Computed values

The (11-1) surface of aluminum antimonate [P2/c] was studied in r2SCAN+rVV10, where its E_vac − E_VBM equals 7.45 eV. SnS grown in a hydrogen ambient (10^−4 bar, 380 °C, anion share 1) with Na at a doping level of 10^19.7 cm⁻³ and given a post-growth anneal at 350 °C was studied in VASP (PBEsol) (remark: hydrogen from H2 or its compound with the anion, whichever gives it the lower chemical potential; an upper limit), where its common logarithm of the compensating charge per cubic centimetre equals 12. La5KH5S4 [R3m] was studied in r²SCAN, where its V/N equals 20.9 Å3/atom. 10^20.1 cm⁻³ Zn-doped GaP from growth at 1000 °C and anion share 0.6 was studied in HSE (33% exact exchange) defect energies in mass action, where its log10 of the p-type carrier density in 1/cm³ equals 19.63, its common logarithm of the compensating charge per cubic centimetre equals 19.46 and its supersaturation of the dopant equals 0.0974 eV. Within r²SCAN, Cs2MgH4 [I4/mmm] is found to have a magnetic moment per atom of 0.00 μB/atom. Within HSE06, Rh2CdO4 [Fd-3m] is found to have a calculated bandgap of 2.75 eV. Within r²SCAN, ThBa2O4 [Pbam] (species: H2O) is found to have an energy release (−ΔE) on reactive uptake of H2O of 1.59 eV per molecule and a first-step H2O uptake by mass of 6.3 %. Within r²SCAN, tetragonal barium cyanamide is found to have a D_calc of 4.51 g/cm^3, an energy above the lowest-energy combination of other phases of -444 meV/atom and an E_coh of 5.75 eV per atom. As measured, BaCN2 (orthorhombic, Pn21a or Pnma) has a density of 3.11 g/cm³ (single crystal, X-ray density, X-ray diffraction). Ru5Ti3Ge2 [R-3m] was studied in r²SCAN, where its D_calc equals 9.49 g/cm^3 and its E_coh equals 6.11 eV per atom. Within HSE06, NaScTiO4 [Pnma] is found to have a calculated direct band gap of 4.25 eV. HfO2: polar orthorhombic HfO2 with 1 N added and 3 O removed, in charge state −1, structure e82ba4 was studied in r²SCAN, where its energy relative to the starting structure equals -0.79 eV. SnZnPb3Ge4O14 [C2] was studied in GGA-PBEsol, where its ΔE_f equals -1.56 eV per atom.